First-principles data

Ag1 Ca2 Co3 in R-3m, #166 was studied in r2SCAN+rVV10, where its magnetic moment per atom equals 0.6 μB/atom. Within HISS, Fe5 In4 Mn1 in P4/mmm, #123 (remark: doubtful: the cell isn't fully relaxed) is found to have a magnetic moment per atom of 1.9 μB/atom. HoNi3B2 in P6/mmm was studied in LDA+U (remark: not the ground state), where its magnetic moment per atom equals 0.7 μB/atom. Al8 Cr1 in I4/mmm, #139 was studied in LDA, where its magnetic moment per atom equals 0.2 μB/atom.